* triclinic C₁₆H₁₂N₂NiO₈S₄ (P1̄): r²SCAN+rVV10 electron mass (at 17° from [1−11]) 3.5 m_e, electron mass (at 16° from [1−1−1]) 7.9 m_e, electron mass (at 26° from [110]) 21 m_e
* orthorhombic ZnAlF₅·2H₂O (Imma): r2SCAN meta-GGA electron mass (along a) 0.52 m_e, electron mass (along c) 0.54 m_e, electron mass (along b) 0.57 m_e
* triclinic GeAsP (P1): r²SCAN+rVV10 electron mass (at 7° from c) 0.20 m_e, electron mass (at 6° from [110]) 0.23 m_e, electron mass (at 9° from [1−10]) 0.48 m_e
* rhombohedral HgTl₃Li₃Br₈ (R3̄m): r²SCAN+rVV10 electron mass (in the ab plane) 0.50 m_e, electron mass (along c) 1.4 m_e